Computed values

MnPt2Co3 (space group C2/m) (-0.75% uniaxial strain along [010]) was studied in DFT-HSE06 (remark: doubtful: the cell isn't fully relaxed), where its average volume per atom equals 14 Å^3/atom.

Within r²SCAN+rVV10, Re<sub>2</sub>NbSe<sub>2</sub>Te<sub>4</sub> (space group P3m1) is found to have an average volume per atom of 25 Å^3/atom.

Y5TiZn6 (space group Immm) was studied in MACE-MPA-0 (machine-learned potential), where its average volume per atom equals 22 Å^3/atom.

Within DFT-HSE06, FeRb<sub>2</sub>F<sub>5</sub> (space group P4/mmm) is found to have an a-axis length of 6.308 Å, a lattice parameter c of 3.966 Å, a D<sub>calc</sub> of 3.386 g cm⁻³, an average nearest-neighbor distance ⟨d<sub>NN</sub>⟩ of 2.195 Å, a minimum distance from F to its nearest neighbors of 1.914 Å and a longest F–neighbour distance in the first coordination sphere of 1.983 Å.

In<sub>3</sub>GaAs<sub>3</sub>Bi (space group P4/mmm) was studied in DFT-r2SCAN, where its average volume per atom equals 24 Å^3/atom.

WSnS4 (space group Cm) (on the lattice of WSnSe4) was studied in DFT-HSE06, where its DOS near E<sub>F</sub> (about ±0.2 eV) equals 0.189 states/eV per atom.

Within DFT-r2SCAN, Ga<sub>3</sub>InP<sub>2</sub>Sb<sub>2</sub> (space group Cmm2) is found to have a polycrystalline transverse sound velocity of 2.731 km s⁻¹ and a Debye temperature (elastic) of 305.7 K.

NpBr4 (space group I41/amd) (+1.5% biaxial strain in the (100) plane) was studied in DFT-PBEsol, where its average volume per atom equals 31 Å^3/atom.

When Ag2O (Pn-3m) is measured, the refractive index is 2.7. Ag2O (space group Pnma) was studied in DFT-r2SCAN, where its reflectance R at λ = 589 nm equals 31.84 %, its real part of the complex refractive index at 589 nm equals 2.806, its extinction coefficient k at 589 nm equals 1.408, its real part of the complex refractive index at 193 nm equals 1.472 and its extinction coefficient k at 193 nm equals 1.267.

Zn<sub>2</sub>PbCs<sub>2</sub>S<sub>4</sub> (space group C2/m) ((001) plane strained biaxially by +0.8%) was studied in DFT-HSE06, where its strong-absorption onset (α = 10 μm⁻¹) equals 3.753 eV, its reflectance R at λ = 589 nm equals 17.22 %, its real part of the complex refractive index at 589 nm equals 2.419, its extinction coefficient k at 589 nm equals 0.000, its real part of the complex refractive index at 193 nm equals 1.826 and its extinction coefficient k at 193 nm equals 1.446.

Ga<sub>3</sub>Pd<sub>2</sub>RhY<sub>3</sub> (space group P-62m) was studied in PBEsol+DMFT, where its calculated E<sub>g</sub> equals 0.0 eV.

Within DFT-r2SCAN, PtRhCo8 (space group P4/m) (+1% biaxial strain in the (001) plane) is found to have an average volume per atom of 12 Å^3/atom.

MnFePtNi (space group Imm2) was studied in DFT (LDA), where its magnetic moment equals 0.0 μ_B/atom.

Experiment gives unstrained CV2 (Mo2C type, P-3m1) a = 2.9, c = 4.587 Å and a density of 5.75 g/cm³ (x-ray). CV<sub>2</sub> (space group P-3m1) (-1.2% strain applied along the [0001] axis) was studied in DFT-r2SCAN, where its a-axis length equals 2.883 Å, its lattice parameter c equals 4.448 Å, its D<sub>calc</sub> equals 5.907 g cm⁻³, its average nearest-neighbor distance ⟨d<sub>NN</sub>⟩ equals 2.015 Å, its minimum distance from C to its nearest neighbors equals 2.015 Å and its longest C–neighbour distance in the first coordination sphere equals 2.015 Å.

Experiment gives unstrained GeO2 (amorphous) a refractive index of 1.62. Within HSE06+BSE, α-PbO2-type GeO2 (space group Pbcn) (-2% biaxial strain in the (010) plane) is found to have a refractive index at 589 nm including excitonic effects of 1.973.

Within DFT-r2SCAN, FeSrN<sub>2</sub> (space group Cmce) is found to have a longest Fe–neighbour distance in the first coordination sphere of 1.874 Å.

Within DFT-PBEsol, Al<sub>2</sub>InVSr<sub>2</sub>S<sub>8</sub> (space group P-42m) is found to have a magnetic moment of 0.1 μ_B/atom.

IrMnO<sub>4</sub> (space group P2/m) was studied in DFT-r2SCAN (remark: doubtful), where its DOS near E<sub>F</sub> (about ±0.2 eV) equals 0.329 states/eV per atom, its electron spin polarization in an energy window around E<sub>F</sub> equals 77.27 % and its highest spin magnetic moment among all atomic sites equals 2.834 Bohr magnetons.

Within DFT-r2SCAN, YRh2GaSi (space group P4/nmm) is found to have a B<sub>0</sub> of 156 GPa.

CoFeCrYC (space group Pmmm) ((001) biaxial strain, ε<sub>∥</sub> = -4.5%, ε<sub>⊥</sub> = 0) was studied in DFT (LDA) (remark: doubtful), where its energy relative to the unstrained structure equals 81.16 meV per atom and its mean in-plane stress σ<sub>∥</sub> (positive = tensile) equals -26.68 GPa.

Within DFT-PBEsol, LaMnAl6 (space group P4/mmm) (spins ferromagnetic) is found to have a DOS near E<sub>F</sub> (about ±0.4 eV) of 0.533 states/eV per atom, an electron spin polarization in an energy window around E<sub>F</sub> of -38.76 % and a highest spin magnetic moment among all atomic sites of 2.320 Bohr magnetons.

Within rSCAN, Y<sub>2</sub>S<sub>2</sub>Te (space group Immm) is found to have a calculated E<sub>g</sub> of 2.2 eV.

Sc2Bi4O9 (space group C2/m) was studied in DFT-PBEsol, where its average volume per atom equals 16 Å^3/atom.

Within DFT-r2SCAN, ZnCaSr<sub>4</sub> (space group P4/mmm) is found to have an a-axis length of 4.030 Å, a lattice parameter c of 16.45 Å, a D<sub>calc</sub> of 2.834 g cm⁻³, an average nearest-neighbor distance ⟨d<sub>NN</sub>⟩ of 3.714 Å, a minimum distance from Ca to its nearest neighbors of 4.030 Å and a longest Ca–neighbour distance in the first coordination sphere of 4.151 Å.

Hg<sub>2</sub>Au<sub>2</sub>Ba<sub>3</sub>Sb<sub>4</sub> (space group P-3m1) was studied in CAM-B3LYP (remark: doubtful), where its calculated E<sub>g</sub> equals 1.2 eV.

Hf<sub>2</sub>FeKO<sub>6</sub> (space group Amm2) was studied in PET-OMat-S (machine-learned potential) (remark: not the ground state), where its lowest Γ-point phonon frequency excluding acoustic modes (imaginary reported as negative) equals 52.51 cm-1.

Within PET-OMAD-S (machine-learned potential), zinc-blende SnGe is found to have an average volume per atom of 29 Å^3/atom.

Within DFT-HSE06, HfMo2VN4 (space group Cm) (remark: doubtful: the cells may differ in a second way, such as a distortion that only some of them made, so their differences needn't come from the stated change) is found to have a DOS near E<sub>F</sub> (about ±0.4 eV) of 0.228 states/eV per atom.

MgCuP (space group P4/nmm) was studied in MS2, where its formation enthalpy equals -0.4 eV per atom.

Within DFT (LDA), VMo<sub>3</sub>Te<sub>8</sub> (space group Pmm2) (remark: doubtful) is found to have an average volume per atom of 24 Å^3/atom.

Within DFT (LDA), iron diboride (space group P6/mmm) (lattice parameters set to AlB<sub>2</sub> values) is found to have a DOS near E<sub>F</sub> (about ±0.2 eV) of 0.915 states/eV per atom, a mean magnitude of the group velocity on the Fermi surface of 2.347 10⁵ m/s, an electron spin polarization in an energy window around E<sub>F</sub> of -14.55 % and a highest spin magnetic moment among all atomic sites of 1.988 Bohr magnetons.

Within MS-B86bl, MoTa<sub>2</sub>Cd (space group P4/mmm) (remark: doubtful) is found to have a DOS near E<sub>F</sub> (about ±0.2 eV) of 0.344 states/eV per atom and a mean magnitude of the group velocity on the Fermi surface of 3.223 10⁵ m/s.